Simulation summary

## AlBN2 in P-4m2, point defect V_N⁰, 32-atom simulation cell, with respect to the elemental phases
SCAN results
remark: doubtful: it includes the strain energy of another functional's geometry
E_f: 4.6 eV

## Pd3Ag(100) slab in I4/mmm, 7.8-Å-thick slab
DFT-PBEsol results
mean nearest-neighbour distance: 2.723 Å
film thickness measured between the outermost atomic centers: 6.041 Å
minimum distance between any two atoms: 2.708 Å

## In3AlGa2P3As3 in P31m
PET-OMat-S (machine-learned potential) results
bulk modulus: 59 GPa

## HfZrO4(100) slab in Pmmn, 3.6-Å-thick slab
DFT-PBE results
mean nearest-neighbour distance: 1.994 Å
film thickness measured between the outermost atomic centers: 1.914 Å
minimum distance between any two atoms: 1.983 Å

## Zr2VC3 in Immm
DFT-PBEsol results
volume: 11 Å3/atom

## Zr2N(001) slab in P42/mnm, 6.5-Å-thick slab
DFT-PBE results
work function Φ: 3.0 eV

## CuGaS2 in R-3m, point defect Ge_Ga, 1 in every 7 substituted
DFT-PBEsol results
DOS near EF (about ±0.4 eV): 0.358 states/eV per atom

## HgZn3Te2Se2 in Cm
DFT-PBEsol results
remark: doubtful: the gap is so narrow that the bands may be inverted
CBM effective mass: 0.04 m_0

## MgSn2O3(010) slab in P21/m, 4.0-Å-thick slab
DFT-PBEsol results
calculated band gap: 2.4 eV

## InAlS3(10-10) slab in P63/mmc, 13.5-Å-thick slab
HSE06@PBE results
EA: 4.3 eV

## ScGa2In3N6 in C2/m
PET-OMAD-S+D3(BJ) (machine-learned potential) results
bulk modulus: 208 GPa

## In3AsP2 in Cmc21
DFT (r2SCAN) results
CBM effective mass: 0.06 m_0

## KI in Immm, Te substituting for I, under -2.25% of biaxial strain in the (110) plane, 6.25% Te
DFT-PBEsol results
calculated widest band gap in the vicinity of the Fermi level: 2.910 eV
calculated E_LUMO − E_HOMO: 0.174 eV
observed: undoped KI (rocksalt, Fm-3m): band gap 6.0 eV

## SnO2 in I4/m, (100) surface, 16.0 Å film
MACE-MPA-0 (machine-learned potential) results
surface energy γ: 0.8 J/m^2

## alpha-Mg3Bi2(11-20) slab in P-3m1, 4.7-Å-thick slab
DFT-PBEsol results
ionization potential (IP): 4.5 eV

## Na2LiN3O6 in Imm2
DFT-PBEsol results
bulk modulus: 30 GPa